Relaxed structures from a DFT study of B on Si's site at the threading edge (a-type) dislocation in SiC (P63mc)

They can include metastable forms and reference structures, such as a clean host or a free molecule. Learned potentials proposed many of the starting structures, and made any amorphous part.

The defect in the dipole's cell (BC240Si239, net moment 1 μB), relaxed in r2SCAN:
480
Lattice="13.9724 -16.1839 0.0157 16.7774 16.1839 -0.0009 0 0 10.0766" pbc="T T T"
Si 3.004 -3.271 0.005
Si 8.903 -3.328 0.009
Si 11.854 -3.2 0.008
Si 9.951 -0.523 0.006
Si 12.97 -0.449 0.006
Si 16.034 -0.394 0.012
Si 26.481 -0.407 0.012
Si 23.315 -0.288 0.028
Si 4.047 2.108 0.01
Si 7.657 2.098 0.023
Si 10.865 2.24 0.004
Si 22.552 2.546 0.009
Si 19.848 2.569 0.013
Si 9.018 4.912 0.002
Si 4.802 -0.774 0.076
Si 7.111 -0.8 0.111
Si 19.187 -0.27 0.079
C 5.955 -3.472 1.849
C 14.834 -13.968 1.899
C 10.421 -11.254 1.889
C 13.491 -11.278 1.897
C 16.628 -11.315 1.907
C 9.001 -8.589 1.881
C 12.036 -8.607 1.892
C 15.116 -8.592 1.9
C 18.235 -8.568 1.906
C 21.335 -8.54 1.91
C 7.485 -6.005 1.876
C 10.504 -5.96 1.886
C 13.53 -5.907 1.895
C 16.617 -5.85 1.899
C 19.758 -5.729 1.912
C 22.89 -5.744 1.907
C 8.907 -3.359 1.885
C 3.017 -3.265 1.887
C 11.854 -3.224 1.896
C 14.888 -3.17 1.898
C 18.017 -3.068 1.902
C 24.595 -3.07 1.903
C 21.355 -2.916 1.905
C 7.29 -0.756 1.938
C 4.67 -0.684 1.925
C 1.826 -0.495 1.875
C 10.036 -0.543 1.886
C 12.981 -0.46 1.891
C 16.002 -0.404 1.898
C 26.494 -0.413 1.901
C 29.572 -0.445 1.898
C 23.347 -0.301 1.915
C 19.049 -0.203 1.91
C 4.106 2.096 1.896
C 7.519 2.06 1.904
C 10.798 2.214 1.895
C 28.492 2.248 1.892
C 13.918 2.291 1.888
C 25.445 2.302 1.884
C 16.934 2.369 1.877
C 22.512 2.51 1.882
C 19.856 2.565 1.886
C 5.824 4.814 1.894
C 8.987 4.887 1.902
C 12.117 4.972 1.893
C 15.18 5.024 1.885
C 24.199 5.04 1.87
C 18.168 5.104 1.871
C 21.186 5.153 1.874
C 10.473 7.676 1.894
C 13.569 7.695 1.888
C 16.615 7.715 1.882
C 19.65 7.698 1.877
C 22.727 7.656 1.876
C 21.198 10.218 1.874
C 18.173 10.332 1.882
C 12.051 10.391 1.888
C 15.135 10.377 1.885
C 16.81 13.032 1.886
C 13.752 13.063 1.886
Si 13.192 -14.861 2.526
Si 11.911 -12.164 2.524
Si 15.014 -12.186 2.523
Si 10.497 -9.493 2.523
Si 13.563 -9.497 2.525
Si 16.671 -9.496 2.526
Si 19.792 -9.51 2.526
Si 9.002 -6.856 2.522
Si 5.948 -6.814 2.521
Si 12.029 -6.839 2.524
Si 15.093 -6.79 2.525
Si 18.213 -6.715 2.527
Si 21.324 -6.676 2.531
Si 7.454 -4.291 2.515
Si 4.446 -4.248 2.514
Si 10.421 -4.209 2.522
Si 13.412 -4.121 2.524
Si 16.508 -4.041 2.525
Si 26.125 -3.999 2.532
Si 22.948 -3.908 2.54
Si 19.712 -3.849 2.538
Si 5.971 -1.774 2.51
Si 8.726 -1.614 2.521
Si 3.183 -1.504 2.532
Si 11.576 -1.438 2.52
Si 14.572 -1.379 2.515
Si 17.695 -1.268 2.5
Si 24.85 -1.289 2.536
Si 27.975 -1.344 2.53
Si 5.721 0.968 2.469
Si 9.303 1.181 2.506
Si 2.363 1.254 2.504
Si 12.468 1.317 2.514
Si 15.527 1.379 2.51
Si 26.888 1.357 2.525
Si 18.526 1.497 2.501
Si 23.849 1.463 2.536
Si 4.211 3.912 2.5
Si 7.429 3.895 2.501
Si 10.607 4.018 2.511
Si 13.701 4.083 2.515
Si 16.728 4.139 2.51
Si 25.638 4.07 2.519
Si 22.664 4.248 2.518
Si 19.693 4.287 2.517
Si 8.933 6.724 2.516
Si 12.041 6.777 2.517
Si 15.11 6.802 2.517
Si 18.134 6.839 2.518
Si 24.236 6.771 2.519
Si 21.183 6.859 2.519
Si 19.663 9.419 2.52
Si 10.476 9.502 2.517
Si 13.585 9.485 2.517
Si 16.638 9.471 2.519
Si 15.248 12.15 2.517
Si 18.261 12.081 2.52
Si 17.049 14.806 2.515
Si 21.686 -1.138 2.626
B 21.176 2.152 2.596
C 21.173 1.887 4.143
C 5.954 -1.861 4.327
C 13.249 -14.866 4.425
C 11.938 -12.171 4.42
C 15.034 -12.188 4.423
C 10.506 -9.502 4.415
C 13.572 -9.503 4.421
C 16.677 -9.497 4.428
C 19.794 -9.522 4.435
C 9.004 -6.866 4.405
C 12.027 -6.851 4.416
C 5.944 -6.824 4.401
C 15.089 -6.797 4.425
C 18.215 -6.719 4.434
C 21.325 -6.684 4.438
C 4.44 -4.276 4.387
C 7.455 -4.322 4.391
C 10.417 -4.235 4.405
C 13.389 -4.136 4.419
C 16.488 -4.052 4.43
C 26.148 -4.01 4.433
C 19.719 -3.832 4.445
C 8.752 -1.691 4.402
C 3.227 -1.526 4.407
C 11.531 -1.465 4.415
C 14.509 -1.406 4.413
C 28.038 -1.357 4.424
C 17.596 -1.322 4.399
C 24.933 -1.301 4.422
C 21.811 -1.152 4.43
C 5.66 1.053 4.415
C 9.273 1.179 4.422
C 2.404 1.258 4.415
C 12.405 1.306 4.419
C 26.962 1.346 4.418
C 15.441 1.368 4.414
C 23.97 1.423 4.412
C 18.366 1.521 4.406
C 4.215 3.922 4.411
C 7.418 3.869 4.415
C 10.589 4.007 4.416
C 13.674 4.07 4.415
C 16.696 4.138 4.41
C 25.662 4.061 4.415
C 19.668 4.286 4.397
C 22.686 4.251 4.397
C 8.926 6.71 4.419
C 12.034 6.767 4.417
C 15.101 6.794 4.412
C 18.124 6.835 4.403
C 21.179 6.847 4.397
C 24.242 6.771 4.405
C 19.66 9.407 4.398
C 10.478 9.49 4.422
C 13.592 9.476 4.415
C 16.643 9.464 4.406
C 15.274 12.139 4.41
C 18.28 12.07 4.4
C 17.104 14.79 4.411
C 22.954 -3.921 4.45
Si 14.87 -13.973 5.046
Si 10.439 -11.263 5.044
Si 13.507 -11.285 5.043
Si 16.635 -11.318 5.04
Si 9.004 -8.596 5.043
Si 12.04 -8.616 5.043
Si 15.117 -8.599 5.044
Si 18.236 -8.577 5.046
Si 21.334 -8.551 5.048
Si 7.48 -6.025 5.041
Si 10.498 -5.977 5.043
Si 13.519 -5.919 5.043
Si 16.608 -5.859 5.046
Si 19.759 -5.736 5.046
Si 5.951 -3.518 5.045
Si 8.895 -3.416 5.048
Si 3.042 -3.28 5.034
Si 11.823 -3.242 5.043
Si 14.853 -3.184 5.044
Si 4.785 -0.702 5.001
Si 12.905 -0.472 5.048
Si 15.885 -0.393 5.048
Si 26.573 -0.422 5.043
Si 23.453 -0.321 5.025
Si 7.506 2.018 5.039
Si 4.106 2.109 5.022
Si 10.764 2.208 5.039
Si 28.54 2.238 5.046
Si 13.86 2.281 5.042
Si 25.513 2.289 5.048
Si 19.749 2.548 5.015
Si 22.627 2.498 5.008
Si 5.822 4.803 5.03
Si 8.976 4.865 5.028
Si 12.101 4.962 5.035
Si 15.158 5.019 5.039
Si 24.213 5.039 5.045
Si 18.154 5.102 5.044
Si 21.184 5.127 5.031
Si 22.722 7.643 5.038
Si 10.471 7.663 5.034
Si 13.568 7.688 5.036
Si 16.614 7.711 5.038
Si 19.65 7.686 5.037
Si 21.196 10.203 5.039
Si 18.184 10.324 5.035
Si 12.064 10.383 5.036
Si 15.148 10.371 5.036
Si 16.843 13.023 5.035
Si 13.789 13.058 5.034
Si 22.899 -5.754 5.052
Si 17.994 -3.083 5.051
Si 24.629 -3.072 5.051
Si 21.394 -2.895 5.066
Si 7.263 -1.015 5.096
Si 9.964 -0.56 5.064
Si 1.905 -0.503 5.056
Si 29.641 -0.453 5.052
Si 18.714 -0.12 5.113
Si 16.835 2.383 5.054
C 14.859 -13.969 6.941
C 13.501 -11.273 6.934
C 16.627 -11.31 6.936
C 10.437 -11.249 6.93
C 9.007 -8.576 6.923
C 12.039 -8.598 6.93
C 15.116 -8.59 6.937
C 18.236 -8.58 6.944
C 21.336 -8.55 6.947
C 7.486 -5.995 6.915
C 10.496 -5.944 6.925
C 13.522 -5.9 6.933
C 16.614 -5.853 6.943
C 19.753 -5.745 6.947
C 5.952 -3.496 6.906
C 3.037 -3.278 6.904
C 8.87 -3.347 6.914
C 11.817 -3.219 6.926
C 14.863 -3.169 6.934
C 18.004 -3.078 6.946
C 24.591 -3.064 6.949
C 5.128 -0.783 6.875
C 6.77 -0.805 6.889
C 2.029 -0.509 6.938
C 9.81 -0.547 6.941
C 12.876 -0.468 6.933
C 29.668 -0.452 6.94
C 15.917 -0.416 6.93
C 26.587 -0.421 6.935
C 18.946 -0.321 6.907
C 23.54 -0.338 6.91
C 4.106 2.113 6.925
C 7.592 2.09 6.936
C 10.807 2.228 6.935
C 28.533 2.245 6.936
C 13.892 2.29 6.933
C 25.511 2.3 6.933
C 16.885 2.358 6.934
C 22.625 2.547 6.873
C 19.762 2.568 6.878
C 5.833 4.795 6.932
C 9.001 4.899 6.924
C 12.119 4.982 6.928
C 15.175 5.027 6.927
C 18.167 5.113 6.921
C 24.209 5.059 6.922
C 21.185 5.179 6.897
C 10.473 7.682 6.93
C 13.571 7.702 6.927
C 16.617 7.724 6.92
C 19.648 7.713 6.911
C 22.726 7.675 6.913
C 21.196 10.226 6.912
C 18.18 10.339 6.915
C 12.053 10.397 6.93
C 15.144 10.384 6.924
C 16.842 13.033 6.919
C 13.773 13.066 6.923
C 22.879 -5.735 6.952
C 21.306 -2.874 6.965
Si 4.576 -2.492 7.545
Si 22.332 0.853 7.54
Si 21.201 3.483 7.541
Si 13.348 -13.052 7.567
Si 16.517 -13.113 7.569
Si 11.987 -10.37 7.565
Si 15.08 -10.393 7.565
Si 18.229 -10.434 7.567
Si 8.966 -10.311 7.565
Si 7.491 -7.709 7.562
Si 10.523 -7.701 7.564
Si 13.567 -7.693 7.564
Si 16.661 -7.675 7.566
Si 19.778 -7.614 7.567
Si 22.879 -7.588 7.571
Si 5.956 -5.179 7.562
Si 8.963 -5.092 7.566
Si 11.969 -5.004 7.563
Si 15.024 -4.969 7.564
Si 18.134 -4.894 7.566
Si 24.486 -4.863 7.568
Si 21.31 -4.775 7.572
Si 7.34 -2.543 7.569
Si 10.248 -2.329 7.564
Si 13.259 -2.259 7.562
Si 16.334 -2.207 7.564
Si 26.246 -2.193 7.566
Si 19.518 -2.084 7.565
Si 23.067 -2.078 7.572
Si 3.752 0.34 7.566
Si 8.091 0.337 7.586
Si 0.551 0.444 7.559
Si 11.239 0.451 7.569
Si 14.299 0.51 7.57
Si 25.144 0.532 7.567
Si 28.196 0.477 7.568
Si 17.293 0.598 7.588
Si 20.118 0.894 7.557
Si 5.841 2.925 7.569
Si 9.134 3.091 7.558
Si 12.292 3.191 7.561
Si 27.064 3.171 7.568
Si 15.337 3.253 7.569
Si 24.122 3.324 7.558
Si 18.276 3.38 7.561
Si 7.393 5.772 7.554
Si 10.528 5.861 7.555
Si 13.624 5.915 7.558
Si 16.65 5.972 7.561
Si 19.664 5.998 7.558
Si 22.718 5.962 7.559
Si 21.19 8.515 7.558
Si 12.024 8.597 7.555
Si 15.101 8.613 7.557
Si 18.144 8.596 7.556
Si 19.726 11.162 7.555
Si 13.631 11.287 7.554
Si 16.701 11.265 7.555
Si 18.418 13.902 7.554
Si 15.373 13.96 7.552
C 8.954 -10.304 9.445
C 7.494 -7.692 9.441
C 5.961 -5.148 9.434
C 8.981 -5.074 9.449
C 4.52 -2.477 9.428
C 7.399 -2.501 9.435
C 3.561 0.368 9.434
C 8.289 0.376 9.442
C 20.411 0.892 9.432
C 22.039 0.87 9.427
C 24.085 3.328 9.433
C 18.321 3.381 9.432
C 21.204 3.538 9.4
C 16.665 5.977 9.444
C 19.667 6.018 9.435
C 22.722 5.983 9.435
C 21.195 8.528 9.439
C 15.099 8.62 9.449
C 18.14 8.604 9.443
C 19.712 11.168 9.444
C 16.684 11.275 9.448
C 18.368 13.914 9.445
C 15.325 13.967 9.448
C 14.425 -15.727 9.459
C 16.487 -13.104 9.472
C 13.31 -13.041 9.462
C 11.973 -10.361 9.457
C 15.069 -10.385 9.466
C 18.229 -10.435 9.474
C 10.524 -7.692 9.451
C 13.568 -7.681 9.461
C 16.666 -7.668 9.467
C 19.777 -7.604 9.474
C 22.88 -7.583 9.475
C 11.986 -4.987 9.457
C 15.043 -4.955 9.462
C 18.148 -4.88 9.468
C 24.472 -4.857 9.469
C 21.31 -4.776 9.478
C 10.3 -2.304 9.453
C 13.312 -2.241 9.458
C 16.387 -2.189 9.464
C 26.198 -2.187 9.467
C 19.576 -2.068 9.48
C 23.011 -2.083 9.476
C 11.351 0.473 9.451
C 14.401 0.525 9.457
C 25.012 0.546 9.465
C 28.111 0.486 9.462
C 17.46 0.598 9.456
C 5.846 2.885 9.467
C 9.169 3.107 9.466
C 12.337 3.206 9.458
C 27.023 3.183 9.454
C 15.387 3.266 9.452
C 7.395 5.774 9.461
C 10.541 5.871 9.46
C 13.64 5.925 9.453
C 12.023 8.605 9.454
C 13.614 11.294 9.45
Si 14.806 -13.964 10.086
Si 13.478 -11.267 10.084
Si 16.61 -11.306 10.087
Si 10.414 -11.24 10.082
Si 8.998 -8.569 10.08
Si 12.034 -8.591 10.082
Si 15.111 -8.583 10.083
Si 18.234 -8.575 10.085
Si 21.336 -8.542 10.087
Si 7.486 -5.972 10.081
Si 10.504 -5.937 10.082
Si 13.533 -5.888 10.082
Si 16.624 -5.842 10.081
Si 19.753 -5.745 10.088
Si 22.881 -5.735 10.084
Si 5.952 -3.433 10.064
Si 14.9 -3.151 10.082
Si 18.04 -3.056 10.082
Si 24.563 -3.049 10.084
Si 21.31 -2.909 10.078
Si 1.896 -0.498 10.068
Si 29.582 -0.442 10.087
Si 13.956 2.303 10.079
Si 25.444 2.312 10.082
Si 28.476 2.253 10.084
Si 16.963 2.367 10.077
Si 5.833 4.793 10.071
Si 12.142 4.994 10.077
Si 15.2 5.039 10.077
Si 18.195 5.115 10.072
Si 24.188 5.057 10.073
Si 21.19 5.198 10.079
Si 10.481 7.689 10.073
Si 13.577 7.711 10.074
Si 16.623 7.728 10.076
Si 19.653 7.727 10.078
Si 22.73 7.687 10.078
Si 21.2 10.247 10.077
Si 18.17 10.344 10.077
Si 12.044 10.407 10.071
Si 15.134 10.392 10.074
Si 16.805 13.045 10.076
Si 13.738 13.078 10.072

The defect in the dipole's cell (BC240Si239, net moment 1 μB), relaxed in r2SCAN:
480
Lattice="13.9724 -16.1839 0.0157 16.7774 16.1839 -0.0009 0 0 10.0766" pbc="T T T"
Si 19.75 -5.725 0.013
Si 3.008 -3.276 0.006
Si 8.9 -3.333 0.01
Si 11.849 -3.199 0.011
Si 14.893 -3.142 0.011
Si 18.031 -3.031 0.01
Si 9.944 -0.523 0.01
Si 12.959 -0.446 0.013
Si 16.022 -0.386 0.02
Si 19.152 -0.259 0.045
Si 4.052 2.113 0.011
Si 7.65 2.102 0.025
Si 10.85 2.244 0.007
Si 13.933 2.307 0.007
Si 9.01 4.919 0.003
Si 12.13 4.998 0.002
Si 21.183 5.179 0.007
Si 4.804 -0.775 0.078
Si 7.11 -0.802 0.113
C 22.598 2.472 1.844
C 14.849 -13.964 1.899
C 10.431 -11.253 1.887
C 13.5 -11.272 1.897
C 16.633 -11.306 1.908
C 8.997 -8.6 1.882
C 12.039 -8.605 1.893
C 15.119 -8.582 1.902
C 18.236 -8.552 1.908
C 21.333 -8.526 1.91
C 7.481 -6.017 1.877
C 10.501 -5.965 1.888
C 13.529 -5.902 1.897
C 16.618 -5.832 1.903
C 19.761 -5.705 1.914
C 22.893 -5.732 1.903
C 5.955 -3.478 1.85
C 8.903 -3.367 1.886
C 3.022 -3.271 1.887
C 11.849 -3.224 1.899
C 14.883 -3.161 1.902
C 24.615 -3.071 1.899
C 18.017 -3.036 1.922
C 21.369 -2.886 1.888
C 7.291 -0.758 1.939
C 4.674 -0.685 1.928
C 1.836 -0.495 1.875
C 10.031 -0.544 1.89
C 12.97 -0.456 1.897
C 15.989 -0.388 1.91
C 26.53 -0.413 1.896
C 29.591 -0.445 1.896
C 23.432 -0.302 1.892
C 18.969 -0.153 1.876
C 4.111 2.099 1.897
C 7.508 2.062 1.907
C 10.777 2.217 1.898
C 13.881 2.298 1.891
C 25.498 2.305 1.876
C 28.519 2.251 1.889
C 16.864 2.382 1.88
C 19.717 2.551 1.854
C 5.822 4.824 1.895
C 8.978 4.894 1.904
C 12.103 4.977 1.895
C 15.162 5.03 1.887
C 24.195 5.018 1.873
C 18.158 5.096 1.876
C 21.179 5.116 1.879
C 22.721 7.636 1.877
C 10.468 7.683 1.894
C 13.565 7.696 1.889
C 16.613 7.709 1.884
C 19.651 7.68 1.879
C 21.199 10.207 1.874
C 18.178 10.323 1.883
C 12.056 10.39 1.886
C 15.14 10.373 1.885
C 16.819 13.027 1.886
C 13.766 13.061 1.885
Si 13.216 -14.86 2.525
Si 11.925 -12.161 2.523
Si 15.023 -12.18 2.523
Si 10.502 -9.493 2.523
Si 13.568 -9.49 2.526
Si 16.674 -9.484 2.527
Si 19.79 -9.497 2.527
Si 8.999 -6.864 2.523
Si 5.945 -6.831 2.522
Si 12.03 -6.837 2.526
Si 15.096 -6.777 2.528
Si 18.214 -6.696 2.529
Si 21.323 -6.66 2.531
Si 4.448 -4.258 2.515
Si 7.452 -4.3 2.516
Si 10.419 -4.213 2.524
Si 13.41 -4.115 2.528
Si 16.508 -4.02 2.532
Si 26.139 -4.005 2.529
Si 22.96 -3.9 2.531
Si 19.713 -3.82 2.544
Si 5.974 -1.778 2.512
Si 8.724 -1.62 2.524
Si 3.189 -1.509 2.533
Si 11.57 -1.438 2.526
Si 14.563 -1.373 2.526
Si 24.907 -1.3 2.531
Si 28.004 -1.348 2.528
Si 5.723 0.972 2.471
Si 9.287 1.179 2.509
Si 2.376 1.255 2.505
Si 12.44 1.32 2.52
Si 15.474 1.387 2.523
Si 26.931 1.357 2.522
Si 18.394 1.492 2.543
Si 23.943 1.451 2.52
Si 4.214 3.918 2.501
Si 7.422 3.901 2.503
Si 10.593 4.022 2.514
Si 13.683 4.087 2.519
Si 16.703 4.145 2.516
Si 25.654 4.071 2.518
Si 22.659 4.213 2.52
Si 19.676 4.261 2.524
Si 8.928 6.733 2.517
Si 12.035 6.781 2.518
Si 15.103 6.802 2.52
Si 18.13 6.828 2.52
Si 21.179 6.83 2.523
Si 24.232 6.755 2.52
Si 19.665 9.404 2.521
Si 10.477 9.507 2.516
Si 13.588 9.482 2.517
Si 16.641 9.463 2.52
Si 15.259 12.144 2.517
Si 18.268 12.072 2.521
Si 17.064 14.802 2.515
Si 17.686 -1.239 2.571
Si 21.793 -1.125 2.597
Si 21.124 1.732 2.602
C 5.955 -1.867 4.329
C 13.266 -14.866 4.424
C 11.948 -12.169 4.419
C 15.041 -12.184 4.424
C 10.51 -9.502 4.415
C 13.578 -9.496 4.422
C 16.68 -9.486 4.429
C 19.793 -9.51 4.436
C 9.002 -6.876 4.406
C 5.941 -6.844 4.402
C 12.029 -6.849 4.417
C 15.095 -6.78 4.428
C 18.217 -6.699 4.436
C 21.325 -6.67 4.438
C 4.442 -4.287 4.388
C 7.452 -4.333 4.393
C 10.414 -4.24 4.407
C 13.388 -4.131 4.422
C 16.496 -4.013 4.434
C 26.164 -4.014 4.43
C 22.973 -3.919 4.442
C 19.728 -3.802 4.448
C 8.75 -1.7 4.404
C 3.233 -1.532 4.407
C 11.523 -1.466 4.42
C 14.499 -1.399 4.421
C 28.066 -1.361 4.422
C 24.988 -1.306 4.417
C 21.978 -1.232 4.392
C 5.661 1.054 4.417
C 9.258 1.177 4.426
C 2.413 1.258 4.416
C 12.382 1.308 4.425
C 26.986 1.346 4.416
C 15.405 1.374 4.423
C 23.999 1.428 4.402
C 21.168 1.672 4.364
C 4.217 3.927 4.412
C 7.412 3.874 4.417
C 10.578 4.01 4.419
C 13.66 4.073 4.419
C 16.685 4.129 4.412
C 25.672 4.06 4.412
C 19.661 4.207 4.401
C 22.678 4.206 4.396
C 8.922 6.718 4.42
C 12.029 6.77 4.418
C 15.098 6.79 4.414
C 18.127 6.812 4.404
C 21.173 6.811 4.4
C 24.238 6.752 4.405
C 19.663 9.39 4.399
C 10.481 9.494 4.421
C 13.596 9.473 4.414
C 16.648 9.453 4.407
C 15.285 12.132 4.409
C 18.287 12.06 4.4
C 17.118 14.785 4.41
C 17.641 -1.206 4.477
C 18.312 1.406 4.472
Si 14.882 -13.97 5.046
Si 10.447 -11.261 5.043
Si 13.516 -11.279 5.043
Si 16.639 -11.31 5.041
Si 9.001 -8.607 5.043
Si 12.043 -8.614 5.044
Si 15.122 -8.586 5.045
Si 18.237 -8.561 5.047
Si 21.332 -8.539 5.049
Si 7.476 -6.038 5.042
Si 10.496 -5.982 5.045
Si 13.519 -5.912 5.046
Si 16.613 -5.829 5.049
Si 19.758 -5.714 5.048
Si 5.951 -3.525 5.047
Si 8.893 -3.424 5.05
Si 3.047 -3.287 5.035
Si 11.819 -3.241 5.046
Si 14.848 -3.17 5.048
Si 24.652 -3.073 5.047
Si 4.789 -0.703 5.002
Si 26.61 -0.421 5.043
Si 23.531 -0.317 5.027
Si 7.498 2.019 5.041
Si 4.112 2.112 5.022
Si 10.749 2.209 5.043
Si 28.559 2.241 5.045
Si 13.839 2.283 5.049
Si 25.537 2.292 5.044
Si 22.626 2.463 5.034
Si 5.821 4.812 5.032
Si 8.968 4.87 5.03
Si 12.091 4.964 5.038
Si 15.15 5.014 5.042
Si 24.206 5.018 5.041
Si 18.155 5.071 5.041
Si 21.17 5.08 5.031
Si 22.715 7.62 5.039
Si 10.469 7.667 5.035
Si 13.567 7.686 5.038
Si 16.617 7.697 5.038
Si 19.65 7.666 5.038
Si 21.196 10.191 5.04
Si 18.188 10.313 5.036
Si 12.07 10.381 5.035
Si 15.155 10.363 5.036
Si 16.853 13.017 5.035
Si 13.804 13.054 5.032
Si 22.903 -5.752 5.051
Si 17.993 -3.005 5.063
Si 21.408 -2.916 5.072
Si 7.265 -1.023 5.099
Si 9.958 -0.562 5.067
Si 1.916 -0.505 5.056
Si 12.896 -0.47 5.053
Si 29.661 -0.454 5.051
Si 15.882 -0.385 5.057
Si 16.819 2.368 5.059
Si 19.706 2.446 5.057
B 18.421 -0.051 5.196
C 18.868 -0.273 6.754
C 14.869 -13.966 6.941
C 13.507 -11.269 6.934
C 16.63 -11.302 6.936
C 10.442 -11.248 6.929
C 9.005 -8.583 6.923
C 12.04 -8.596 6.931
C 15.118 -8.581 6.938
C 18.235 -8.566 6.946
C 21.333 -8.537 6.948
C 7.483 -6.003 6.917
C 10.493 -5.948 6.926
C 13.52 -5.895 6.936
C 16.613 -5.838 6.946
C 19.749 -5.726 6.948
C 5.951 -3.502 6.908
C 8.867 -3.352 6.916
C 3.04 -3.284 6.904
C 11.81 -3.219 6.929
C 14.853 -3.162 6.939
C 24.602 -3.061 6.943
C 5.13 -0.785 6.876
C 6.769 -0.808 6.891
C 2.037 -0.51 6.938
C 9.8 -0.548 6.944
C 12.859 -0.464 6.939
C 29.682 -0.452 6.939
C 15.882 -0.405 6.941
C 26.604 -0.419 6.933
C 23.557 -0.332 6.905
C 4.11 2.117 6.926
C 7.583 2.093 6.938
C 10.791 2.231 6.939
C 28.546 2.248 6.934
C 13.87 2.294 6.94
C 25.523 2.301 6.928
C 16.856 2.365 6.939
C 22.63 2.537 6.892
C 19.743 2.571 6.902
C 5.831 4.804 6.933
C 8.993 4.906 6.926
C 12.108 4.987 6.93
C 15.164 5.029 6.929
C 24.208 5.049 6.918
C 18.161 5.107 6.918
C 21.182 5.16 6.899
C 10.469 7.689 6.93
C 13.568 7.703 6.928
C 16.616 7.719 6.921
C 19.648 7.701 6.913
C 22.723 7.662 6.914
C 21.196 10.217 6.913
C 18.183 10.331 6.916
C 12.056 10.399 6.929
C 15.148 10.381 6.923
C 16.849 13.03 6.918
C 13.782 13.065 6.921
C 22.879 -5.724 6.951
C 17.986 -3.064 6.95
C 21.308 -2.856 6.958
Si 4.577 -2.495 7.546
Si 19.472 -2.024 7.515
Si 22.309 0.834 7.521
Si 20.078 0.866 7.486
Si 21.191 3.466 7.548
Si 16.525 -13.106 7.569
Si 13.36 -13.047 7.566
Si 11.992 -10.368 7.564
Si 15.084 -10.384 7.565
Si 18.23 -10.422 7.568
Si 8.965 -10.317 7.563
Si 7.487 -7.718 7.562
Si 10.521 -7.704 7.564
Si 13.567 -7.686 7.565
Si 16.661 -7.66 7.567
Si 19.776 -7.598 7.568
Si 22.876 -7.578 7.571
Si 5.955 -5.186 7.564
Si 8.96 -5.098 7.568
Si 11.965 -5.003 7.565
Si 15.02 -4.959 7.567
Si 18.13 -4.871 7.569
Si 24.49 -4.86 7.565
Si 21.306 -4.757 7.569
Si 7.339 -2.547 7.571
Si 10.242 -2.33 7.566
Si 13.25 -2.254 7.566
Si 16.317 -2.189 7.569
Si 26.259 -2.191 7.563
Si 23.075 -2.074 7.559
Si 3.757 0.342 7.567
Si 8.085 0.338 7.588
Si 0.563 0.446 7.559
Si 11.228 0.453 7.573
Si 14.284 0.513 7.578
Si 25.159 0.537 7.561
Si 28.212 0.479 7.567
Si 17.284 0.599 7.562
Si 5.84 2.932 7.57
Si 9.124 3.096 7.561
Si 12.277 3.194 7.565
Si 27.076 3.173 7.564
Si 15.317 3.255 7.572
Si 24.129 3.318 7.556
Si 18.251 3.376 7.562
Si 7.389 5.783 7.555
Si 10.521 5.866 7.556
Si 13.616 5.917 7.559
Si 22.713 5.947 7.558
Si 16.644 5.967 7.56
Si 19.66 5.984 7.558
Si 21.188 8.504 7.559
Si 12.023 8.599 7.555
Si 15.101 8.609 7.557
Si 18.144 8.587 7.557
Si 19.728 11.155 7.556
Si 13.637 11.285 7.553
Si 16.706 11.26 7.555
Si 18.424 13.9 7.555
Si 15.383 13.959 7.552
C 8.952 -10.313 9.445
C 7.49 -7.702 9.442
C 5.96 -5.154 9.435
C 4.521 -2.48 9.429
C 7.397 -2.504 9.437
C 3.567 0.37 9.435
C 8.283 0.378 9.445
C 17.442 0.603 9.446
C 22.024 0.844 9.409
C 20.391 0.875 9.394
C 27.037 3.184 9.449
C 24.094 3.319 9.427
C 18.292 3.383 9.428
C 21.193 3.515 9.417
C 16.657 5.974 9.445
C 19.663 6.004 9.437
C 22.716 5.965 9.436
C 21.194 8.518 9.44
C 15.098 8.618 9.45
C 18.14 8.596 9.445
C 19.714 11.162 9.445
C 13.619 11.294 9.449
C 16.688 11.271 9.449
C 18.373 13.913 9.446
C 15.334 13.967 9.447
C 14.436 -15.724 9.459
C 16.495 -13.097 9.472
C 13.322 -13.037 9.461
C 11.977 -10.359 9.456
C 15.073 -10.377 9.467
C 18.23 -10.422 9.475
C 10.521 -7.696 9.452
C 13.568 -7.676 9.462
C 16.665 -7.654 9.469
C 19.775 -7.587 9.476
C 22.877 -7.572 9.475
C 8.977 -5.08 9.45
C 11.981 -4.987 9.46
C 15.038 -4.946 9.466
C 18.144 -4.86 9.475
C 24.477 -4.853 9.466
C 21.31 -4.759 9.475
C 10.294 -2.305 9.456
C 13.304 -2.237 9.463
C 16.376 -2.178 9.471
C 26.21 -2.185 9.463
C 23.025 -2.081 9.464
C 19.559 -2.042 9.455
C 11.34 0.477 9.455
C 14.386 0.532 9.466
C 25.03 0.549 9.457
C 28.127 0.489 9.459
C 5.844 2.892 9.468
C 9.157 3.114 9.468
C 12.318 3.211 9.462
C 15.364 3.27 9.455
C 7.39 5.786 9.462
C 10.532 5.879 9.461
C 13.63 5.928 9.454
C 12.021 8.608 9.454
Si 14.818 -13.96 10.085
Si 13.486 -11.261 10.084
Si 16.614 -11.297 10.087
Si 10.42 -11.239 10.08
Si 8.996 -8.576 10.08
Si 12.035 -8.588 10.083
Si 15.113 -8.573 10.084
Si 18.234 -8.56 10.086
Si 21.333 -8.529 10.088
Si 7.482 -5.981 10.082
Si 10.501 -5.94 10.083
Si 13.531 -5.883 10.084
Si 16.622 -5.826 10.085
Si 22.88 -5.723 10.08
Si 5.952 -3.438 10.065
Si 24.575 -3.048 10.077
Si 21.307 -2.888 10.057
Si 1.905 -0.497 10.068
Si 26.501 -0.405 10.083
Si 29.596 -0.441 10.086
Si 23.336 -0.291 10.08
Si 25.465 2.313 10.073
Si 28.493 2.256 10.081
Si 16.934 2.369 10.077
Si 19.806 2.546 10.055
Si 22.562 2.52 10.051
Si 5.831 4.804 10.072
Si 15.187 5.04 10.079
Si 24.186 5.046 10.073
Si 18.185 5.11 10.076
Si 10.476 7.696 10.073
Si 13.573 7.712 10.075
Si 16.62 7.723 10.077
Si 19.652 7.715 10.079
Si 22.726 7.673 10.078
Si 21.2 10.238 10.078
Si 18.173 10.337 10.077
Si 12.047 10.408 10.07
Si 15.137 10.389 10.074
Si 16.812 13.042 10.076
Si 13.748 13.077 10.071
